Calculated properties

titanium tantalum aluminum carbide (Ti₃Ta₃Al₂C₄) in #156 by MACE-MPA-0 (machine-learned potential) (remark: without LO-TO splitting) => highest zone-center phonon frequency 650 cm⁻¹
Mn2SSe in R-3m by BLYP => net magnetic moment 0.0 μB per atom
AlBNAs in P-6m2, -2% uniaxial strain along [11-20] by PBE+D3(BJ) => lattice constant c 6.485 Å, density 3.577 g/cm³, mean distance to the nearest neighbour 1.865 Å, shortest distance from B to its first shell of neighbours 1.865 Å, longest distance from B to its first shell of neighbours 1.877 Å, mean transverse strain 0.386 %
rock-salt LaP in Fm-3m by DFT (PBE) => shear modulus (Hill average) 46.11 GPa, Young's modulus (Hill average) 114.5 GPa, elastic constant C11 166.4 GPa, elastic constant C12 27.88 GPa, elastic constant C44 34.93 GPa, Poisson's ratio (Hill average) 0.242
cesium nitride (CsN₂) in #139, keeping the CsO₂ lattice by DFT (r2SCAN) => lowest optical phonon at the zone centre (negative if imaginary) 205.4 cm⁻¹
cesium strontium chloride (CsSrCl₃) in #8, -1.5% [100] uniaxial strain by DFT (PBEsol) => mean transverse strain 0.587 %
gallium aluminum nitride (Ga₃AlN₄) in #156, -2.25% [0001] uniaxial strain by DFT (PBE) => lowest optical phonon at the zone centre (negative if imaginary) 110.1 cm⁻¹, mean electronic relative permittivity 5.473, long-wavelength refractive index (mean over directions) 2.340, birefringence (extraordinary less ordinary index) 0.013
magnesium cadmium telluride (MgCdTe₂) in #115 by DFT (PBE) => lowest optical phonon at the zone centre (negative if imaginary) 44.28 cm⁻¹
GeMgN₂ in #160 by PBE+D3(BJ) (remark: doubtful: it includes the strain energy of another functional's geometry) => formation energy -0.4 eV per atom
barium zirconium hafnium oxide (Ba₂ZrHfO₆) in #123 by MACE-MPA-0 (machine-learned potential) => volume 15 Å³ per atom
AgCuSn intermetallic in #139, +2% [110] uniaxial strain by DFT (r2SCAN) => mean transverse strain -0.630 %
Co2CuAl2 in R-3m by PET-OMat-S (machine-learned potential) => shear modulus (Hill average) 55.26 GPa, Young's modulus (Hill average) 145.3 GPa, elastic constant C11 192.0 GPa, elastic constant C12 109.8 GPa, elastic constant C13 77.23 GPa, elastic constant C33 266.2 GPa
barium mercury arsenide (BaHg₂As₂) in #139 by PET-OMAD-S (machine-learned potential) => lowest optical phonon at the zone centre (negative if imaginary) 46.59 cm⁻¹
tantalum niobium nitride (TaNbN₂) in #156 by PET-MAD-S 1.6 (machine-learned potential) => shear modulus (Hill average) 62.99 GPa, Young's modulus (Hill average) 173.7 GPa, elastic constant C11 287.7 GPa, elastic constant C12 192.0 GPa, elastic constant C13 166.1 GPa, elastic constant C33 616.7 GPa
AlBP₂ in #156, under biaxial strain of +2% in the (0001) plane, other dimensions fixed by DFT (PBE) => mean electron effective mass 0.42 electron masses
GaAlN2 in P3m1, +3% biaxial strain in the (0001) plane by PET-MAD-S 1.6 (machine-learned potential) (remark: without LO-TO splitting) => highest zone-center phonon frequency 699 cm⁻¹
gallium sulfide (GaS), nanosheet, uniaxial ΔL/L_0 = +3% along the in-plane direction orthogonal to a shortest lattice vector by PBE0@PBE => calculated smallest direct gap 3.729 eV
lutetium fluoride (LuF₃) in #164, -2.4% [0001] uniaxial strain by DFT (PBE) (remark: doubtful) => volume 14 Å³ per atom
cesium yttrium mercury selenide (CsYHgSe₃) in #63, -1% biaxial strain parallel to (001) by DFT (LDA) => hole mass (harmonic mean over directions) 0.371 m_e, energy relative to the unstrained cell 1.307 meV/atom, mean in-plane stress, positive in tension -0.738 GPa
Co7Ge2Si2 in P3m1 by SevenNet-l3i5 (machine-learned potential) => volume 12 Å³ per atom
SnZrO3 in R3m by DFT (PBE) (remark: doubtful: it includes the strain energy of another functional's geometry) => formation energy -2.5 eV per atom
potassium cobalt selenide (K₂CoSe₂) in #72, ferromagnetic configuration by DFT (PBEsol) => calculated band gap 0.0 eV
Fe6CoPd in Amm2 by DFT (PBE) (remark: doubtful: it includes the strain energy of another functional's geometry) => formation energy 0.0 eV per atom
indium gallium aluminum phosphide (In₃Ga₂AlP₆) in #156 by GFN1-xTB (tight binding) => bulk modulus 70 GPa
indium gallium aluminum selenide (In₃Ga₄AlSe₈) in #156, -1% [11̄00] uniaxial strain by HSE06@PBE => calculated band gap 1.4 eV
MgHfFe₂Pt₂ intermetallic in #44, +2% biaxial strain parallel to (001) by MACE-MPA-0 (machine-learned potential) => volume 16 Å³ per atom
HfIN, nanosheet by optB88-vdW => electron affinity 4.3 eV
Mg₂O₆SiTi in #146 by SevenNet-0+D3(BJ) (machine-learned potential) => formation energy -2.9 eV per atom
HfReS2Te2 in P3m1 by PBE+D3(BJ) => formation energy -0.6 eV per atom
O₄SiSn in #3 by DFT (PBEsol) => shortest distance from Sn to its first shell of neighbours 1.929 Å, longest distance from Sn to its first shell of neighbours 2.297 Å
tantalum niobium carbide (TaNbC₂) in #164 by DFT (LDA) => density of states within about 0.2 eV of the Fermi level 0.473 states/eV per atom, mean Fermi velocity 4.156 10⁵ m/s
calcium mercury arsenide (CaHg₂As₂) in #139 by DFT (PBEsol) => volume 25 Å³ per atom